Simulation summary

- cubic BAs, Siᵢ, charge-neutral: DFT (r2SCAN) (remark: its structure depends on the supercell's size) nearest-neighbor Si–B distance 1.88 angstrom, k_stretch(Si–B) for the nearest B 16.3 eV/Å², d(Si–B) for the 2nd closest B atom 1.93 angstrom, Si–B stretching force constant for the 2nd nearest B atom 13.0 eV/Å², nearest-neighbor Si–As distance 2.11 angstrom, k_stretch(Si–As) for the nearest As 21.1 eV/Å²